Computed values

1. substitutional In on the Nb site in amorphous Ni₆₀Nb₄₀, mean over sites: PBEsol on r2SCAN geometries (remark: the same calculation in r2SCAN missed its lab check; a learned potential made the glass; only 2 sites gave a value; sites were chosen for an easy hop of the host's atom) activation energy of the vacancy hop relative to Nb's own (barrier difference less binding) -0.49 eV